First-principles data

crystal & space group & method & V/N [Å^3/atom] \\
\hline
Ti6N5 & C2/m & r2SCAN & 10.3 \\
cubic In₄SnSe₄ & Pa3̄ & r²SCAN+rVV10 & 28.9 \\
orthorhombic Pr₄Mg₅Ge₆ & Cmc2₁ & r2SCAN & 23.9 \\
HfZr & P-6m2 & r2SCAN & 22.9 \\